DFT results

| Compound | System | Functional | Remark | Shift in adsorption energy vs. the clean surface (positive if weaker) [eV] |
|---|---|---|---|---|
| SiHCl2 adsorbed on Si-terminated tetragonal MoSi2(112) precovered with 4.0 N(CH3)2 per nm² | 1.24 nm² surface supercell | r2SCAN+rVV10//rev-vdW-DF2 | the same calculation in rev-vdW-DF2 missed its lab check on clean surfaces; an adsorbed state may be short-lived | 0.74 |
| NH2NH adsorbed on Ru(0001) precovered with 0.6 cymene per nm² | 1.59 nm² cell, cymene: p-cymene | r2SCAN+rVV10//rev-vdW-DF2 | the same calculation in rev-vdW-DF2 missed its lab check on clean surfaces; the clean surface's cell may differ in width | 0.18 |
| Ir(EtCp)(chd) adsorbed on Ir(111) precovered with 7.4 O per nm² | 1.61 nm² cell, chd: 1,3-cyclohexadiene | rev-vdW-DF2 | this method missed its lab check on clean surfaces; includes a transfer of charge that depends on the cell, and is probably overstated; an adsorbed state may be short-lived; it binds differently on the clean surface | 0.10 |
| MoCl4 on Mo(110) with 10.7 preadsorbed H atoms per nm² | 1.12 nm² surface supercell | rev-vdW-DF2 | this method missed its lab check on clean surfaces; it may split as it lands; an adsorbed state may be short-lived | 1.30 |
| Rh(acac)2 adsorbed on B-precovered Rh(111) (23.5 B/nm²) | 1.57 nm² cell, acac: acetylacetonate | RPBE//rev-vdW-DF2 | the same calculation in rev-vdW-DF2 missed its lab check on clean surfaces; the surface itself rearranges; the layer rearranges into a higher form than its reference, and a lower one may exist; the layer has a lower arrangement that the search missed; the search may have missed a lower arrangement of the layer; it binds differently on the clean surface | -2.14 |
| atomic H adsorbed on Al-terminated θ-CuAl2(001) precovered with 2.7 (Cp) per nm² | 1.83 nm² surface supercell | RPBE//rev-vdW-DF2 | the same calculation in rev-vdW-DF2 missed its lab check on clean surfaces; the clean surface's cell may differ in width | 0.16 |
| Co(CO)3(NO) on Si-terminated CoSi2(111) with 2.7 Co atoms per nm² preadsorbed | 1.12 nm² surface supercell | rev-vdW-DF2 | this method missed its lab check on clean surfaces; an adsorbed state may be short-lived; it may split as it lands; it binds differently on the clean surface | -1.63 |
| Si2H6/C54-TiSi2(111) (Si termination, Cl precoverage 10.3 nm⁻²) | 1.36 nm² surface supercell | rev-vdW-DF2 | this method missed its lab check on clean surfaces; the surface itself rearranges; the layer rearranges into a lower form than its reference; an adsorbed state may be short-lived; it may split as it lands; the layer has a lower arrangement that the search missed; may include a further rebuilding of the surface; it binds differently on the clean surface | 0.28 |
| NiCp adsorbed on Al/Ni-terminated NiAl(110) precovered with 0.6 Ni(Cp) per nm² | 1.64 nm² cell | optB88-vdW//rev-vdW-DF2 | the same calculation in rev-vdW-DF2 missed its lab check on clean surfaces; the clean surface's cell may differ in width | 0.05 |
| Al(C2H5)3 adsorbed on Al-terminated RuAl(100) precovered with 2.5 acac per nm² | 1.61 nm² cell, acac: acetylacetonate | optB88-vdW//rev-vdW-DF2 | the same calculation in rev-vdW-DF2 missed its lab check on clean surfaces; the clean surface's cell may differ in width | 0.34 |
| SiH3SiH2 on Ni/Si-terminated NiSi(111) with preadsorbed acac (1.9 nm⁻²) | 1.54 nm² cell, acac: acetylacetonate | optB88-vdW//rev-vdW-DF2 | the same calculation in rev-vdW-DF2 missed its lab check on clean surfaces; the clean surface's cell may differ in width | 0.18 |
| Co(iPr-dad)2 adsorbed on Co/Si-terminated CoSi(100) precovered with 20.5 Co per nm² | 1.56 nm² cell, iPr-dad: 1,4-diisopropyl-1,4-diazabutadiene | optB88-vdW//rev-vdW-DF2 | the same calculation in rev-vdW-DF2 missed its lab check on clean surfaces; it binds differently on the clean surface | -2.21 |